At the r2SCAN level, orthorhombic Mg$_{2}$Gd$_{2}$O$_{5}$ [Pnma, orthorhombic] shows a magnetic moment of 0.00 μB per atom.
According to r2SCAN+rVV10, monoclinic TiYLaO$_{5}$ [P2$_{1}$/c, monoclinic] has a magnetic moment of 0.00 μB per atom.
According to r2SCAN, L21 VFe$_{2}$Si has a magnetic moment of 0.00 μB per atom.
According to r2SCAN+rVV10, monoclinic BiW [P2/m, monoclinic] has a magnetic moment of 0.00 μB per atom.
According to r2SCAN+rVV10, Sb2Se3 [C2/m] has a magnetic moment of 0.00 μB per atom.
At the r2SCAN level, orthorhombic CuPtFeCrW$_{4}$ [Pbcm, orthorhombic] shows a magnetic moment of 0.10 μB per atom.
At the r2SCAN level, monoclinic Fe$_{2}$CuCsSe$_{4}$ [P2, monoclinic] shows a magnetic moment of 0.00 μB per atom.
According to r2SCAN+rVV10, orthorhombic GaCuP [Pmm2, orthorhombic] has a magnetic moment of 0.00 μB per atom.
At the r2SCAN level, orthorhombic Ga$_{8}$Co$_{2}$Mn [Cmmm, orthorhombic] (remark: the magnetic order is undecided) shows a magnetic moment of 0.00 μB per atom.
According to r2SCAN, orthorhombic SrTeF$_{6}$ [Pna2$_{1}$, orthorhombic] has a magnetic moment of 0.00 μB per atom.
According to r2SCAN, Zr6Si [Cmme] has a magnetic moment of 0.00 μB per atom.
At the r2SCAN level, tetragonal PbPdNd$_{2}$ [I4/mmm, tetragonal] (remark: 4f moments left out; the magnetic order is undecided) shows a magnetic moment of 0.07 μB per atom.
According to r2SCAN+U, In3WO6 [R-3] has a magnetic moment of 0.00 μB per atom.
At the r2SCAN level, rhombohedral Al$_{4}$Co$_{2}$Fe [R$\bar{3}$m, rhombohedral] shows a magnetic moment of 0.36 μB per atom.
According to r2SCAN+rVV10, trigonal WInBiSe$_{5}$ [P3, trigonal] has a magnetic moment of 0.00 μB per atom.
At the r2SCAN level, triclinic ZnYbTlCl$_{7}$ [P$\bar{1}$, triclinic] (remark: the magnetic order is undecided) shows a magnetic moment of 0.00 μB per atom.
At the r2SCAN0 level, Ca5La2O6 [R-3m] (remark: the magnetic order is undecided) shows a magnetic moment of 0.15 μB per atom.
According to r2SCAN, Sc2W3N6 [P63/mcm] has a magnetic moment of 0.00 μB per atom.
At the r2SCAN level, hexagonal Ga$_{2}$Si [P6$_{3}$/mmc, hexagonal] shows a magnetic moment of 0.00 μB per atom.
According to r2SCAN, tetragonal Pt$_{2}$Zr$_{3}$ [I4/mmm, tetragonal] has a magnetic moment of 0.00 μB per atom.
At the r2SCAN+rVV10 level, triclinic FeBi$_{2}$Te$_{5}$ [P$\bar{1}$, triclinic] shows a magnetic moment of 0.03 μB per atom.
At the r2SCAN level, SrNi4Si [P42/mnm] shows a magnetic moment of 0.00 μB per atom.
According to r2SCAN, monoclinic Zn$_{2}$KPo$_{2}$ [P2$_{1}$/c, monoclinic] has a magnetic moment of 0.00 μB per atom.
At the r2SCANh level, rhombohedral Ga$_{6}$Sr$_{2}$O$_{9}$S$_{2}$ [R32, rhombohedral] shows a magnetic moment of 0.00 μB per atom.